DFT results

We ran r2SCAN, with independent particles on Ta2CrB2 (P4/mbm, no. 127) and found that its imaginary part of the film's refractive index at 365 nm is 2.58 and its index of refraction of the film at 365 nm is 3.27.

We ran r2SCAN, with independent particles on Tc4Al11 (P-1) and found that its imaginary part of the film's refractive index at 365 nm is 2.31 and its index of refraction of the film at 365 nm is 3.78.

When HfTe5 (Cmcm) is calculated with r2SCAN, with independent particles, the imaginary part of the film's refractive index at 365 nm is 1.78 and the index of refraction of the film at 365 nm is 2.59.

We ran r2SCAN, with independent particles on Ga3S4 (Fd-3m, no. 227) and found that its imaginary part of the film's refractive index at 365 nm is 0.52 and its index of refraction of the film at 365 nm is 3.15.

We ran r2SCAN, with independent particles on Y4HfN5 (C2/m) and found that its imaginary part of the film's refractive index at 365 nm is 0.93 and its index of refraction of the film at 365 nm is 2.61.

When alpha-Ti (P63/mmc, no. 194) is calculated with r2SCAN, with independent particles, the imaginary part of the film's refractive index at 365 nm is 3.06 and the index of refraction of the film at 365 nm is 2.56.

When IrMoO6 (P21/c, no. 14) is calculated with r2SCAN, with independent particles, the imaginary part of the film's refractive index at 365 nm is 1.03 and the index of refraction of the film at 365 nm is 1.88.

We ran r2SCAN, with independent particles on Y4ZnGa3 (Imm2) and found that its imaginary part of the film's refractive index at 365 nm is 1.59 and its index of refraction of the film at 365 nm is 2.32.

When RhAg7 (Fm-3m, no. 225) is calculated with r2SCAN, with independent particles, the imaginary part of the film's refractive index at 365 nm is 2.31 and the index of refraction of the film at 365 nm is 1.23.

We ran r2SCAN, with independent particles on B20 RhSi (P213) and found that its imaginary part of the film's refractive index at 365 nm is 2.11 and its index of refraction of the film at 365 nm is 3.01.

We ran r2SCAN, with independent particles on Y3CBi (Pm-3m, no. 221) and found that its imaginary part of the film's refractive index at 365 nm is 1.61 and its index of refraction of the film at 365 nm is 3.02.

We ran r2SCAN, with independent particles on TiCrMn (Amm2, no. 38) and found that its imaginary part of the film's refractive index at 365 nm is 3.64 and its index of refraction of the film at 365 nm is 3.12.

When Nb2Ga4C5 (R-3m) is calculated with r2SCAN, with independent particles, the imaginary part of the film's refractive index at 365 nm is 1.59 and the index of refraction of the film at 365 nm is 2.95.

We ran r2SCAN, with independent particles on Pd4SnSb3 (Imm2, no. 44) and found that its imaginary part of the film's refractive index at 365 nm is 2.35 and its index of refraction of the film at 365 nm is 1.85.

We ran r2SCAN, with independent particles on Ba2N (R-3m, no. 166) and found that its imaginary part of the film's refractive index at 365 nm is 1.51 and its index of refraction of the film at 365 nm is 1.89.

We ran r2SCAN, with independent particles on La3Rh2Ge3 (Cmcm) and found that its imaginary part of the film's refractive index at 365 nm is 2.31 and its index of refraction of the film at 365 nm is 2.35.

When Pd5AuSn3 (P63/mcm, no. 193) is calculated with r2SCAN, with independent particles, the imaginary part of the film's refractive index at 365 nm is 1.94 and the index of refraction of the film at 365 nm is 2.16.

We ran r2SCAN, with independent particles on BaSrMo2O6 (Fm-3m, no. 225) and found that its imaginary part of the film's refractive index at 365 nm is 0.08 and its index of refraction of the film at 365 nm is 1.86.

When RbFeTi3O8 (Cm, no. 8) is calculated with r2SCAN+U with the gap of HSE06, with independent particles, the imaginary part of the film's refractive index at 365 nm is 0.00 and the index of refraction of the film at 365 nm is 2.50.

We ran r2SCAN, with independent particles on NdCrB4 (Pbam, no. 55) and found that its imaginary part of the film's refractive index at 365 nm is 2.17 and its index of refraction of the film at 365 nm is 2.81.

We ran r2SCAN, with independent particles on SrSi2 (P6/mmm, no. 191) and found that its imaginary part of the film's refractive index at 365 nm is 1.93 and its index of refraction of the film at 365 nm is 2.49.

When Sc2Cu5Al5 (Pmmm, no. 47) is calculated with r2SCAN, with independent particles, the imaginary part of the film's refractive index at 365 nm is 3.00 and the index of refraction of the film at 365 nm is 2.64.

We ran r2SCAN, with independent particles on Sr3BiO6 (R-3, no. 148) and found that its imaginary part of the film's refractive index at 365 nm is 0.36 and its index of refraction of the film at 365 nm is 2.10.

We ran r2SCAN with the gap of HSE06, with independent particles on NaCrSe2 (R-3m, no. 166) and found that its imaginary part of the film's refractive index at 365 nm is 1.16 and its index of refraction of the film at 365 nm is 2.62.